cleavage of the indium-nitrogen (In-N) bond of the InN model cluster InF2(H2O)-NHIn(OH)2(H2O) by H2O2 in water, the O-O bond of H2O2 remaining whole, explicit solvation by 3 further H2O, 1 mol dm⁻³ etchant, mechanism in which the metal first coordinates the new ligand | LC-ωPBE-D3(BJ)/SMD//B3LYP-D4 (remark: this method missed its lab check; the metal has fewer neighbors than in many solids, so may react far more easily than its film; the metal may hold too few waters; ωB97M-V's barriers on metals are below measured ones; forms with a further bridge, which can be much lower, were left out) | free energy of activation ΔG_act (25 °C, max. rise from reactants or any prior minimum) 72.2 kJ/mol | lg(k/s⁻¹) per bond from Eyring theory at 25 °C and c(etchant) = 1 mol/L 0.1
Ge–Ge bond scission in the Ge model cluster GeH2(GeH3)–GeH3 by F⁻(aq), 1 extra explicit H2O, 1 M etchant, direct path, no adduct | ωB97M-V/SMD//B3LYP-D4 (remark: this method missed its lab check; with so few waters the barrier may be far off; ωB97M-V's barriers for Ge and SiGe are far above those from measured etch rates) | free energy of activation ΔG_act (25 °C, max. rise from reactants or any prior minimum) 123.1 kJ/mol | lg(k/s⁻¹) per bond from Eyring theory at 25 °C and c(etchant) = 1 mol/L -8.8 | base-10 logarithm of the second-order rate constant per bond in L/(mol·s) from the Eyring equation at 25 °C and infinite dilution -8.8
reaction of the H2PO4⁻ anion with Si(OSiH3)(OH)F–OSiH3 (model compound for SiO2) that cleaves the Si–O linkage in water, with 3 extra explicit water molecules and 1 M etchant, via an associative route other than the lowest route identified | ωB97M-V/C-PCM//B3LYP-D4 (remark: this method missed its lab check) | free energy of activation ΔG_act (25 °C, max. rise from reactants or any prior minimum) 56.3 kJ/mol
Ga-O bond scission in Ga(OH)2(H2O)-OSi(OH)3 (Ga silicate cluster model) by aqueous HF in the presence of H3O⁺, 3 additional explicit water molecules, 1 M preassociated etchant, incoming ligand binds to the metal first | LC-ωPBE-D3(BJ)/SMD//B3LYP-D4 (remark: this method missed its lab check; the metal has fewer neighbors than in many solids, so may react far more easily than its film; the metal may hold too few waters; ωB97M-V's barriers on metals are below measured ones; forms with a further bridge, which can be much lower, were left out) | free energy of activation ΔG_act (25 °C, max. rise from reactants or any prior minimum) 45.2 kJ/mol | decadic logarithm of the Eyring–Polanyi rate per bond in s⁻¹ at 25 °C with the pre-formed etchant complex at 1 mol dm⁻³ 4.9
rupture of the Si-C bond between SiF3 and CH=CH2 by HF2⁻ in water (a cluster model of low-k, pristine or post-plasma), 3 extra explicit H2O, [etchant] = 1 M, associative pathway | ωB97M-V/SMD//B3LYP-D4 (remark: this method missed its lab check) | free energy of activation ΔG_act (25 °C, max. rise from reactants or any prior minimum) 84.2 kJ/mol | lg(k/s⁻¹) per bond from Eyring theory at 25 °C and c(etchant) = 1 mol/L -2.0 | base-10 logarithm of the second-order rate constant per bond in L/(mol·s) from the Eyring equation at 25 °C and infinite dilution -0.5
Si-Si bond oxidation of SiF3-Si(SiH3)2GeH3 (SiGe cluster model) by peracetic acid in aqueous solution, with 3 extra water molecules treated explicitly, 1 mol L⁻¹ etchant, oxidation via a multistep mechanism | LC-ωPBE-D3(BJ)/SMD//B3LYP-D4 (remark: this method missed its lab check) | free energy of activation ΔG_act (25 °C, max. rise from reactants or any prior minimum) 59.0 kJ/mol | lg(k/s⁻¹) per bond from Eyring theory at 25 °C and c(etchant) = 1 mol/L 2.5
aqueous cleavage of the Zn-O bond of Zn(OH)(H2O)2-OSn(OH)3 (a cluster model of an oxide of In, Ga, Zn or Sn, such as IGZO or ITO) by water, microsolvated by 3 additional waters, hydrolysis in pure water | ωB97M-V/SMD//B3LYP-D4 (remark: this method missed its lab check; the metal has fewer neighbors than in many solids, so may react far more easily than its film; the metal may hold too few waters; ωB97M-V's barriers on metals are below measured ones; forms with a further bridge, which can be much lower, were left out) | free energy of activation ΔG_act (25 °C, max. rise from reactants or any prior minimum) 32.7 kJ/mol | log10 of the Eyring rate constant per bond (s⁻¹) in pure water at 25 °C 7.1
Ge(OH)3-OSiH3 + F⁻(aq) (Ge–O cleavage, SiGe oxide cluster model), associative path, 1 extra explicit water, 1 M etchant | DLPNO-CCSD(T)/CBS//B3LYP-D4 plus ωB97M-V/SMD solvation (remark: this method missed its lab check; with so few waters the barrier may be far off) | free energy of activation ΔG_act (25 °C, max. rise from reactants or any prior minimum) 52.5 kJ/mol | lg(k/s⁻¹) per bond from Eyring theory at 25 °C and c(etchant) = 1 mol/L 3.6
reaction of the H2PO4⁻ anion with Si(CH3)2(NH2)–NHSiH3 (model compound for SiCN) that cleaves the Si–N linkage in water, 3 extra explicit H2O, [etchant] = 1 M, associative pathway | PBE0-D3(BJ)/SMD//B3LYP-D4 (remark: this method missed its lab check; ωB97M-V's Si-N barriers are far below those from measured etch rates) | free energy of activation ΔG_act (25 °C, max. rise from reactants or any prior minimum) 43.9 kJ/mol | lg(k/s⁻¹) per bond from Eyring theory at 25 °C and c(etchant) = 1 mol/L 5.1
H2PO4⁻-mediated Si–N bond breaking in the Si(NH2)2(OH)-N(SiH3)2 cluster model of silicon nitride in water, 3 extra explicit H2O, [etchant] = 1 M, associative pathway | r2SCAN-D4/SMD//B3LYP-D4 (remark: this method missed its lab check; ωB97M-V's Si-N barriers are far below those from measured etch rates) | free energy of activation ΔG_act (25 °C, max. rise from reactants or any prior minimum) 33.5 kJ/mol | lg(k/s⁻¹) per bond from Eyring theory at 25 °C and c(etchant) = 1 mol/L 6.9
the aqueous cleavage of the Al-O bond of AlF2(H2O)-OAl(OH)2(H2O) (a cluster model of Al2O3) by acid hydrolysis with H3O⁺, 3 further explicit waters, etchant at 1 mol/L, hydrolysis | ωB97M-V/SMD//B3LYP-D4 (remark: this method missed its lab check; the metal has fewer neighbors than in many solids, so may react far more easily than its film; the metal may hold too few waters; ωB97M-V's barriers on metals are below measured ones; forms with a further bridge, which can be much lower, were left out) | free energy of activation ΔG_act (25 °C, max. rise from reactants or any prior minimum) 42.2 kJ/mol | lg(k/s⁻¹) per bond from Eyring theory at 25 °C and c(etchant) = 1 mol/L 5.4
aqueous-phase acidic hydrolysis of the silicon–nitrogen bond by H3O⁺ in silicon nitride modeled as the Si(NH2)2(OH)-NHSiH3 cluster, 4 extra explicit H2O, [etchant] = 1 M, associative pathway | ωB97M-V/C-PCM//B3LYP-D4 (remark: this method missed its lab check; probably overstates the barrier, as another protonated group would leave first; ωB97M-V's Si-N barriers are far below those from measured etch rates) | free energy of activation ΔG_act (25 °C, max. rise from reactants or any prior minimum) 63.4 kJ/mol | lg(k/s⁻¹) per bond from Eyring theory at 25 °C and c(etchant) = 1 mol/L 1.7
aqueous cleavage of the Si-H bond of Si(OH)-H on an edge of a ten-atom cage cut from silicon and capped with H, as on a (100) face (a cluster model of silicon) by acid hydrolysis with H3O⁺, explicit solvation by 3 extra waters, 1 molar etchant, direct channel, not via an adduct | ωB97M-V/C-PCM//B3LYP-D4 (remark: this method missed its lab check; probably too high, as the hydronium must stay beside the bond) | free energy of activation ΔG_act (25 °C, max. rise from reactants or any prior minimum) 131.5 kJ/mol | lg(k/s⁻¹) per bond from Eyring theory at 25 °C and c(etchant) = 1 mol/L -10.2
the aqueous cleavage of the Ge-Si bond of GeH2F-SiH3 (a cluster model of SiGe) by F⁻, 3 further explicit waters, etchant at 1 mol/L, direct path with no adduct | ωB97M-V/SMD//B3LYP-D4 (remark: this method missed its lab check; ωB97M-V's barriers for Ge and SiGe are far above those from measured etch rates) | free energy of activation ΔG_act (25 °C, max. rise from reactants or any prior minimum) 144.5 kJ/mol | lg(k/s⁻¹) per bond from Eyring theory at 25 °C and c(etchant) = 1 mol/L -12.5 | base-10 logarithm of the second-order rate constant per bond in L/(mol·s) from the Eyring equation at 25 °C and infinite dilution -12.5
F⁻-containing aqueous H2O2 oxidation of Si(OH)F2-CH2SiH3 at its Si-C bond (cluster model of SiC or SiCO), 3 more H2O in the explicit shell, preassociated etchant at 1 mol/L, alternative to the lowest route, oxidation via several elementary steps | LC-ωPBE-D3(BJ)/SMD//B3LYP-D4 (remark: this method missed its lab check) | free energy of activation ΔG_act (25 °C, max. rise from reactants or any prior minimum) 149.6 kJ/mol
aqueous cleavage of the Ge-Ge bond of GeH2-Ge on an edge of a ten-atom cage cut from germanium and capped with H, as on a (100) face (a cluster model of germanium) by HF, explicit solvation by 3 extra waters, 1 molar etchant, direct channel, not via an adduct | LC-ωPBE-D3(BJ)/SMD//B3LYP-D4 (remark: this method missed its lab check; ωB97M-V's barriers for Ge and SiGe are far above those from measured etch rates) | free energy of activation ΔG_act (25 °C, max. rise from reactants or any prior minimum) 176.5 kJ/mol | lg(k/s⁻¹) per bond from Eyring theory at 25 °C and c(etchant) = 1 mol/L -18.1